triclinic C5H10Cl2CuN4 [No. 2] | r2SCAN+rVV10 | net magnetic moment 0.05 μB/atom
monoclinic AcCeBa2Se4 [No. 10] | r2SCAN+rVV10 | net magnetic moment 0.00 μB/atom